Calculated properties

Formula & Space group & System & Functional & Remark & Result \\
\hline
RhPtNi2 & P4mm & - & DFT-PBEsol & - & volume 12.4 Å³/atom \\
AgCuAl$_4$ & P3m1 & neutral Al-on-Cu antisite defect (Al$_{Cu}$), relative to the pure elements, supercell of 24 atoms & DFT-r2SCAN & doubtful & formation energy -0.30 eV \\
HfZr$_3$Pt$_4$Al$_2$Bi$_2$ & C2 & - & DFT-r2SCAN & - & mean electron effective mass 0.71 m_e \\
Pt$_7$Ni$_4$ & P$\bar{1}$ & (100) slab, 9.1 Å thick & MEAM (force field) & - & surface energy 2.07 J/m2 \\
Cu$_2$HgSnSe$_2$Te$_2$ & C2 & substitutional Bi on the Se site (Bi$_{Se}$), 1-in-8 replacement & HISS & - & density of states within about 0.4 eV of the Fermi level 0.102 states/eV per atom \\
MgLaYAl & F-43m & Ba substituting for La, 1 in 8 & DFT-r2SCAN & - & density of states within about 0.4 eV of the Fermi level 0.619 states/eV per atom \\
Hf$_3$ZrS$_5$Te$_3$ & Pm & neutral vacant S site (Va$_{S}$) (site 3 of 5), 24-atom supercell & r²SCAN+D3(BJ) & doubtful: the moment doesn't fit the electron count, so bands are partly filled on this k-mesh & net spin moment of the cell 1.328 μB; largest spin moment on one atom 0.163 μB \\
In$_3$GaSe$_4$ & Pm & - & rev-vdW-DF2 & - & theoretical band gap 0.17 eV \\